the reaction Ir(acac)(CO)2(g) + 1/2 CH3OH(g) → Ir(s) + Hacac(g) + 1/2 HCHO(g) + 2 CO(g) (Hacac: acetylacetone (enol), acac: acetylacetonate) was studied in ωB97M(2) with measured sublimation enthalpies (remark: the same calculation in ωB97M-V missed its lab check), where its reaction enthalpy at 298 K equals 1.71 eV. Within CCSD(T) with measured sublimation enthalpies, the reaction Ru(dmpd)2(g) + 7/6 O2(g) → Ru(s) + 11/6 Hdmpd(g) + 7/6 CO2(g) (Hdmpd: 2,4-dimethyl-1,3-pentadiene, dmpd: 2,4-dimethylpentadienyl) is found to have a reaction enthalpy at 298 K of -5.69 eV. the reaction Co(tmeda)Cl2(g) + 2/7 O2(g) → Co(s) + 6/7 tmeda(g) + 2/7 HCN(g) + 4/7 CO(g) + 2 HCl(g) (tmeda: tetramethylethylenediamine) was studied in ωB97M-V with measured sublimation enthalpies (remark: this method missed its lab check), where its reaction enthalpy at 298 K equals 1.17 eV. the reaction Ti(N(CH3)2)4(g) + 4 SiH2I2(g) → TiSi2(s) + 2 SiI4(g) + 2 HN(CH3)2(g) + 2 CH3NCH2(g) + 4 H2(g) was studied in ωB97M-V with measured sublimation enthalpies and rev-vdW-DF2's formation energy of the solid (remark: this method missed its lab check), where its reaction enthalpy at 298 K equals 1.31 eV. the reaction MoO2(acac)2(g) + H2(g) → Mo(s) + 6 CO(g) + 4 CH4(g) (acac: acetylacetonate) was studied in ωB97M-V with measured sublimation enthalpies (remark: this method missed its lab check), where its reaction enthalpy at 298 K equals 2.23 eV.